First-principles data

At the HSE06 level, Au4Zn3Ca (P4/mmm, #123) (remark: without LO-TO splitting) shows an ω_max(Γ) of 234 cm⁻¹.
According to SCAN+rVV10, TaMoS3Te (P3m1) has a V/N of 20 Å3/atom.
At the HSE12s level, Zn3La (Pmmn, #59) (on the lattice of LaAl3) shows a computed bandgap energy of 0.0 eV.
According to CHGNet 0.3.0 (machine-learned potential), AlBN2 (Pmc21, #26) (+0.5% biaxial strain in the (001) plane) has a V/N of 8 Å3/atom.